hexagonal LiSrTl (P6₃/mmc), wavelength: 300, thickness: 10 by GGA-PBEsol => smallest principal plasma frequency ħω_p 3.00 eV, intermediate-to-maximum principal plasma frequency ratio 0.72, optical transmission window width above the lowest-energy plasmon 0.00 eV, optical reflectivity at a wavelength of 300 nm 43 %, localised surface plasmon Q factor (−ε_1/ε_2) for 300 nm light 0.41, CIELAB L* 83